1. cesium yttrium selenide (CsYSe2) (P63/mmc): r2SCAN mean atomic volume 32.5 Å3/atom
2. CsCl-type AuLi (Pm-3m): r2SCAN mean atomic volume 14.9 Å3/atom